Task: estimate the HSE06 result for LuN (F-43m).
Answer: magnetic moment 0.00 μB/atom

Task: estimate the r2SCAN result for V3Ru5CuGe (Cm).
Answer: magnetic moment 0.00 μB/atom

Task: estimate the OFR2 result for VMn₂Fe (Fm3̄m, No. 225).
Answer: magnetic moment 0.91 μB/atom

Q: What does HSE06+D3 give for HfI₂ (P6₃/mmc, No. 194)?
A: The magnetic moment is 0.00 μB/atom.